Task: estimate the MACE-MPA-0 (machine-learned potential) result for orthorhombic MgSiN2 (Pna21) (-1% biaxial strain in the (010) plane).
Answer: ΔE vs. the undeformed cell 1.784 meV atom⁻¹ and direction-averaged in-plane stress σ<sub>ip</sub> (positive for tension) -2.622 GPa

Q: What does r2SCAN give for VNbO<sub>4</sub> (I-4m2) (spin-polarized, FM)?
A: The net spin moment is 0.33 Bohr magnetons per atom.

Q: What does GFN1-xTB (tight binding) give for Mo<sub>4</sub>SSe<sub>7</sub> (Pm) (remark: doubtful: it relaxed to a cell whose proportions differ from the given one's by over 8%)?
A: The average electron effective mass is 1.01 m0.

Q: What does PET-OMat-S (machine-learned potential) give for Co<sub>2</sub>AgPd (P2/m) (under uniaxial strain of -0.5% in the [001] direction)?
A: The ΔE vs. the undeformed cell is 0.175 meV atom⁻¹ and the uniaxial stress (tension positive) is -0.795 GPa.

Task: estimate the SevenNet-0 (machine-learned potential) result for Ba<sub>2</sub>PbSnO<sub>6</sub> (P4/mmm).
Answer: B<sub>0</sub> 112 GPa

Q: What does r2SCAN give for an ultrathin sheet of TaSn<sub>3</sub>Se<sub>8</sub> (under an in-plane biaxial strain of +1%)?
A: The mean nearest-neighbor separation is 2.656 Å, the vertical distance between the top and bottom atoms is 3.117 Å, the shortest Sn–neighbor distance in the first coordination shell is 2.709 Å and the longest center-to-vertex distance in the Sn coordination polyhedron is 2.763 Å.

Task: estimate the PET-OMat-S (machine-learned potential) result for NaSnSb (P4/nmm) (remark: without LO-TO splitting).
Answer: highest Γ-point phonon frequency 162 cm⁻¹

Q: What does PBEsol give for YNbO<sub>4</sub> (Cmmm) (at 5 GPa)?
A: The directional harmonic mean hole mass ⟨1/m<sub>h</sub>*⟩⁻¹ is 2.097 m0.

Q: What does PET-OMat-S (machine-learned potential) give for Ru<sub>2</sub>Pd<sub>3</sub>Si<sub>10</sub> (I4/mmm)?
A: The modulus of rigidity (Hill average) is 11.64 GPa, the VRH-averaged elastic modulus E is 33.96 GPa, the second-order elastic constant C<sub>11</sub> is 163.3 GPa, the second-order elastic constant C<sub>12</sub> is 117.8 GPa, the second-order elastic constant C<sub>13</sub> is 135.9 GPa and the second-order elastic constant C<sub>33</sub> is 146.5 GPa.

Q: What does HSE06 give for Y2ScAlN4 (R-3m) (+0.5% biaxial strain in the (10-10) plane) (remark: doubtful: it includes the strain energy of another functional's geometry)?
A: The ΔE vs. the undeformed cell is 2.425 meV atom⁻¹.

Q: What does GFN1-xTB (tight binding) give for IrCo<sub>2</sub>NiSi<sub>8</sub> (C2/m)?
A: The lowest Γ-point phonon frequency excluding acoustic modes (imaginary reported as negative) is 29.07 cm⁻¹.

Q: What does PBE give for Pb2HfSnO6 (Amm2) (remark: doubtful: it includes the strain energy of another functional's geometry)?
A: The relative energy E<sub>rel</sub> (reference: Pmm2 ordering) is -8.044 meV atom⁻¹.

Task: estimate the PBEsol result for PdNi<sub>7</sub>Ge<sub>7</sub>Si (Pm) ((001) biaxial strain, ε = +1.6%).
Answer: density of electronic states g(E) within roughly 0.4 eV on either side of the Fermi level 0.344 states/eV per atom

Task: estimate the PBEsol result for Cd<sub>3</sub>HgS<sub>4</sub> (P3m1).
Answer: theoretical density 5.531 g/cm³, mean nearest-neighbor separation 2.530 Å, unit-cell edge length a 4.140 Å, unit-cell edge length c 13.47 Å and average distance from the S site to its 4 nearest neighbors 2.532 Å

Q: What does PBE give for Zn<sub>3</sub>InAlO<sub>6</sub> (R3m) ((0001) biaxial strain, ε = -1%)?
A: The ε<sub>zz</sub> (z normal to the (0001) plane) is 0.824 %.

Task: estimate the PBE result for LuAl2 (Fd-3m) (on the lattice of YAl2).
Answer: density of electronic states g(E) within roughly 0.2 eV on either side of the Fermi level 0.596 states/eV per atom

Q: What does RPBE give for Ba2ZrPbO6 (P4/mmm)?
A: The average electron effective mass is 0.25 m0.

Q: What does PBEsol give for SnWO<sub>5</sub> (I4mm)?
A: The average volume per atom is 18.6 Å³ per atom.

Q: What does r2SCAN give for Lu<sub>4</sub>TiO<sub>4</sub>Se<sub>4</sub> (C2/m)?
A: The calculated min. direct gap is 0.445 eV.

Q: What does GFN1-xTB (tight binding) give for TiO2 (Fd-3m) (+2.4% biaxial strain in the (001) plane)?
A: The ΔE vs. the undeformed cell is 4.245 meV atom⁻¹ and the direction-averaged in-plane stress σ<sub>ip</sub> (positive for tension) is 1.351 GPa.

Task: estimate the PBE result for Mn<sub>4</sub>Ir<sub>7</sub>Ge<sub>6</sub> (Im-3m).
Answer: unit-cell edge length a 8.064 Å

Q: What does MACE-MPA-0 (machine-learned potential) give for SnTiO<sub>2</sub>S<sub>2</sub> (Cmmm)?
A: The lowest Γ-point phonon frequency excluding acoustic modes (imaginary reported as negative) is -255.3 cm⁻¹.

Q: What does PBE give for Pd<sub>3</sub>Cd<sub>3</sub>Sb<sub>2</sub> (Pm) ((010) biaxial strain, ε = +3%) (remark: doubtful: it includes the strain energy of another functional's geometry)?
A: The ΔE vs. the undeformed cell is -2.833 meV atom⁻¹.

Q: What does PBE give for WMoO<sub>6</sub> (P4/n)?
A: The unit-cell edge length a is 5.280 Å, the unit-cell edge length c is 8.154 Å, the theoretical density is 5.491 g/cm³ and the mean nearest-neighbor separation is 1.821 Å.